First-principles data

compound & space group & system & method & maximum long-time d-shell magnetic moment in the paramagnetic phase [μB] & max. instantaneous d moment [μB] \\
\hline
Hf$_2$FePtSb$_2$ & I$\bar{4}$2d & neutral Pt-on-Sb antisite defect, 24-atom cell & PBEsol+DMFT & 1.441 & 2.122 \\
(001) HfFeGe surface & P4/nmm & 6.2 Å film & PBEsol+DMFT & 0.103 & 1.687 \\